Simulation summary

We ran GGA-PBEsol on the (010) facet of RuSeTe (#14) (thickness t = 12.3 Å) (remark: doubtful: the gap is so narrow that the bands may be crossed or inverted) and found that its calculated minimum direct band gap is 0.297 eV.

We ran GGA-PBEsol on Ti₃B₂ (#127) and found that its average DOS within approximately ±0.4 eV of the Fermi level is 0.946 states/eV per atom.

We ran optB88-vdW on La substituting for Y in Y2Rh3PdGa4 (C222) (1 in 6) (remark: doubtful: it includes the strain energy of another functional's geometry) and found that its substitution energy E_sub is 0.03 eV.

When a slab model of the (100) surface of Al₈Cu (approx. thickness: 8 Å, orientation: {110} (parent cubic basis)) is calculated with GGA-PBEsol, the a is 3.943 Å, the b-axis lattice constant is 8.413 Å, the average nearest-neighbour interatomic distance is 2.675 Å and the thickness t measured between outermost atomic centres is 6.716 Å.